Compound	System	Functional	Remark	Result
amorphous InGaZnO₄ with 6.9 OH groups/nm²	C atom (in C6H18N3Si; bonded to 3 H and N; one of 6 alike) of reacted SiH(NMe2)3 (split into C6H18N3Si (on O) and H (on Ga)), coverage 0.86 per nm²	r2SCAN+rVV10	one small patch, and a learned potential made the glass; the surface is metastable, as it has a lower form; other products may be lower	shortest bond length C-H 1.09 Å; longest bond length C-H 1.10 Å; bond length C-N 1.45 Å; height above the adsorbate-free surface's top heavy atom 2.8 Å
Si dangling bond (backed by three N) near the interface of SiO2 on Si3N4	2.0 Å into the amorphous Si3N4 from interface 1, total charge 0, reaction: Si-H → bare Si + H on a nearby anion	r²SCAN	one path at one site in one model; not checked against measurements	forward barrier 3.31 eV